With EAM (force field), we obtain for fcc Ru a bulk modulus of 326 GPa. Measurements on Ru (P63/mmc) find a bulk modulus of 320.8 GPa (300 K). Calculations on Al2PAs [R3m] with PBEsol yield a bulk modulus of 79 GPa.